## low quartz (SiO2), S_{O}–S_{O} complex, net charge 0 e
r2SCAN results
Bader charge of O (one atom 4.3 Å from the defect's centre): -1.61 e
Bader charge of O (one atom 4.8 Å from the defect's centre): -1.61 e
Bader charge of O (one atom 5.2 Å from the defect's centre): -1.62 e